Computed values

PbCd3SeTe3 (Pmm2) / DFT-PBEsol (remark: without LO-TO splitting) / highest optical phonon frequency at Γ 164 cm-1
rhombohedral Mg<sub>2</sub>Cd<sub>3</sub>S<sub>5</sub> (R3m, no. 160), 1 GPa / DFT-r2SCAN (remark: without LO-TO splitting) / highest optical phonon frequency at Γ 400 cm-1